Computed values

At the r2SCAN+rVV10 level, orthorhombic PdNiSi2(100) (Pmn21) (film 8.5 angstroms in thickness) shows a specific surface energy of 1.9 J/m^2.

At the non-SCC DFTB+LJ (tight binding) level, w-boron nitride(11-20) (film 10.2 angstroms in thickness) shows a specific surface energy of 1.5 J/m^2.

At the DFT-r2SCAN level, the (001) surface of rutile HfO2 (P42/mnm) (14.6 Å film) shows a specific surface energy of 2.1 J/m^2.

At the DFT (LDA) level, orthorhombic Si9C(100) (Imm2) (film 3.7 angstroms in thickness) (remark: doubtful: it includes the strain energy of another functional's geometry) shows a specific surface energy of 1.2 J/m^2.

According to vdW-DF-C09, L11 NiCu(10-10) (film 5.7 angstroms in thickness) (remark: doubtful: it includes the strain energy of another functional's geometry) has a specific surface energy of 2.9 J/m^2.

At the DFT-PBEsol level, orthorhombic manganese phosphide(001) (Pnma) (film 11.6 angstroms in thickness) shows a specific surface energy of 2.5 J/m^2.

According to DFT-r2SCAN, tetragonal AgNiAl(110) (I4mm) (film 6.4 angstroms in thickness) (remark: doubtful: it includes the strain energy of another functional's geometry) has a specific surface energy of 1.4 J/m^2.

At the DFT-r2SCAN level, face-centered cubic silver(111) (film 14.4 angstroms in thickness) (remark: doubtful: it includes the strain energy of another functional's geometry) shows a specific surface energy of 0.9 J/m^2. As measured, Ag (Fm-3m) has a mean surface energy of 1.13 J/m² (solid-vapor interface).

At the DFT-PBEsol level, B20 cobalt monosilicide(001) (P213) (film 4.4 angstroms in thickness) shows a specific surface energy of 2.2 J/m^2.

According to DFT-PBE, cubic zirconium monogermanide(001) (Fm-3m) (film 5.4 angstroms in thickness) (remark: doubtful: it includes the strain energy of another functional's geometry) has a specific surface energy of 0.9 J/m^2.

At the DFT-PBE level, the (100) surface of PdSeS (Pca21) (5.7 Å film) (remark: doubtful: it includes the strain energy of another functional's geometry) shows a specific surface energy of 0.6 J/m^2.

According to r2SCAN+rVV10, rocksalt cesium chloride(110) (Fm-3m) (film 9.8 angstroms in thickness) (remark: doubtful: it includes the strain energy of another functional's geometry) has a specific surface energy of 0.3 J/m^2.

According to PET-OMAD-S+D3(BJ) (machine-learned potential), monoclinic Sc5AlN6(100) (C2/m) (film 9.4 angstroms in thickness) has a specific surface energy of 3.5 J/m^2.

At the LAK level, the (11-20) surface of alpha-GeTe (R3m) (8.4 Å film) (remark: doubtful: it includes the strain energy of another functional's geometry) shows a specific surface energy of 0.2 J/m^2.

According to MEAM (force field), tetragonal Co2Pd(110) (I4/mmm) (film 5.5 angstroms in thickness) has a specific surface energy of 2.2 J/m^2.

At the DFT (LDA) level, orthorhombic TiMo(010) (Cmmm) (film 4.6 angstroms in thickness) shows a specific surface energy of 2.7 J/m^2.